First-principles data

β-Si3N4(0001) with 6.0 NH2 and 6.0 NH per nm², F atom (bonded to Si; one of 2 alike) of intact adsorbed SiF2, coverage 0.67 per nm² | PBEsol ΔSCF on r2SCAN+rVV10 geometries (remark: not checked against measurements; at best metastable, as a reacted form is lower) | F 1s binding energy shift relative to F bonded to Si in gas-phase SiF2: -3.94 eV